With DFT (PBEsol), we obtain for a Si atom occupying an Al lattice site (Si$_{\mathrm{Al}}$) in Sc$_{2}$AlN$_{3}$ (P$\bar{3}$m1, No. 164) (1-in-4 replacement) a substitution energy of 1.3 eV.
With DFT (PBEsol), we obtain for a Cu atom occupying a Mg lattice site (Cu$_{\mathrm{Mg}}$) in MgGaAlO$_{4}$ (Imma, No. 74) (1-in-4 replacement) a substitution energy of 5.2 eV.
Calculations on a Cl atom occupying a Se lattice site (Cl$_{\mathrm{Se}}$) (site 1 of 3) in ordered SbTe$_{0.5}$Se$_{0.5}$ (P3m1, No. 156) (1-in-12 replacement) with DFT-LDA (remark: doubtful: it includes the strain energy of another functional's geometry) yield a substitution energy of 0.0 eV.
With PET-OMAD-S (machine-learned potential), we obtain for Lu substituting for Ca in CaAgGaSb2 (P3m1) (1 in 6) a substitution energy of 0.4 eV.
Calculations on a Sn atom occupying an Al lattice site (Sn$_{\mathrm{Al}}$) in ScGa$_{2}$AlN$_{4}$ (P$\bar{4}$2m, No. 111) (1-in-4 replacement) with DFT (PBE) yield a substitution energy of 4.3 eV.
With PET-OMAD-S (machine-learned potential), we obtain for a Hf atom occupying a Ta lattice site (Hf$_{\mathrm{Ta}}$) in YTaC$_{2}$ (R$\bar{3}$m, No. 166) (1-in-7 replacement) a substitution energy of 0.0 eV.
Calculations on a Ni atom occupying a Fe lattice site (Ni$_{\mathrm{Fe}}$) in CrFeO$_{3}$ (R$\bar{3}$, No. 148) (1-in-8 replacement) with r²SCAN+rVV10 (remark: doubtful: it includes the strain energy of another functional's geometry) yield a substitution energy of 1.4 eV.
With rev-vdW-DF2, we obtain for Bi substituting for Sn in SnWTe4 (P-6m2) (1 in 4) a substitution energy of 0.2 eV.
Calculations on a Br atom occupying a Te lattice site (Br$_{\mathrm{Te}}$) (site 1 of 3) in MoVSeTe$_{3}$ (P3m1, No. 156) (1-in-12 replacement) with r²SCAN+D3(BJ) yield a substitution energy of 0.0 eV.
Calculations on Sn substituting for Ga in GaN (Cmc21) (under -1.2% of biaxial strain in the (11-20) plane, 1 in 16) with DFT (PBEsol) yield a substitution energy of 3.2 eV.
With LAK, we obtain for a Hf atom occupying a Nb lattice site (Hf$_{\mathrm{Nb}}$) in A15 Nb$_{3}$Al (Pm$\bar{3}$n, No. 223) (1-in-24 replacement) (remark: doubtful: it includes the strain energy of another functional's geometry) a substitution energy of 0.1 eV.
With DFT (PBEsol), we obtain for a Ti atom occupying a Hf lattice site (Ti$_{\mathrm{Hf}}$) in cubic Laves phase HfZn$_{2}$ (1-in-8 replacement) (remark: doubtful) a substitution energy of -0.1 eV.
Calculations on a Hg atom occupying an In lattice site (Hg$_{\mathrm{In}}$) (site 2 of 3) in TlIn$_{3}$N$_{4}$ (P3m1, No. 156) (1-in-12 replacement) with PET-OMat-S (machine-learned potential) yield a substitution energy of 3.0 eV.
With DFT-LDA, we obtain for a Ga atom occupying an Al lattice site (Ga$_{\mathrm{Al}}$) (site 1 of 2) in ordered Sc$_{0.5}$Al$_{0.5}$N (P$\bar{3}$m1, No. 164) (1-in-12 replacement) (remark: doubtful: it includes the strain energy of another functional's geometry) a substitution energy of 2.5 eV.
Calculations on a Si atom occupying a B lattice site (Si$_{\mathrm{B}}$) (next to 2 N) in B$_{4}$N$_{3}$P (Cm, No. 8) (1-in-16 replacement) with DFT (PBE) yield a substitution energy of 4.7 eV.
Calculations on a Sb atom occupying a Ni lattice site (Sb$_{\mathrm{Ni}}$) in NiAl$_{2}$O$_{4}$ (Fd$\bar{3}$m, No. 227) (1-in-4 replacement) with DFT (PBEsol) yield a substitution energy of 0.7 eV.
With MACE-MPA-0 (machine-learned potential), we obtain for a Cu atom occupying a Pd lattice site (Cu$_{\mathrm{Pd}}$) in pyrite-type PdSe$_{2}$ (1-in-8 replacement) a substitution energy of 0.5 eV.
Calculations on Sn substituting for In in LiInBr2I2 (P2/m) (1 in 4) with SevenNet-l3i5+D3(BJ) (machine-learned potential) yield a substitution energy of 0.5 eV.
Calculations on a Sc atom occupying a Ta lattice site (Sc$_{\mathrm{Ta}}$) in TaNbS$_{3}$Se (P3m1, No. 156) (1-in-4 replacement) with PET-OMat-S (machine-learned potential) (remark: doubtful: it includes the strain energy of another functional's geometry) yield a substitution energy of -0.4 eV.
Calculations on Ge substituting for Ga in Cu2InGaSe4 (I-4) (1 in 4) with PET-MAD-S 1.6+D3(BJ) (machine-learned potential) yield a substitution energy of 1.6 eV.
Calculations on Br substituting for S (next to 2 Mo and 1 W) in NbW2MoS8 (Pmm2) (1 in 32) with PBE+D3(BJ) yield a substitution energy of 0.7 eV.
With PET-OMAD-S (machine-learned potential), we obtain for an As atom occupying a Ge lattice site (As$_{\mathrm{Ge}}$) in ordered Ge$_{0.2}$Si$_{0.8}$ (C2/m, No. 12) (1-in-6 replacement) a substitution energy of 0.4 eV.
With MACE-MPA-0 (machine-learned potential), we obtain for a Pt atom occupying a Pd lattice site (Pt$_{\mathrm{Pd}}$) in CaPdBr$_{6}$ (R$\bar{3}$, No. 148) (1-in-4 replacement) a substitution energy of -0.4 eV.
Calculations on N substituting for B in TiB (Pnma) (1 in 16) with DFT (PBE) yield a substitution energy of 0.3 eV.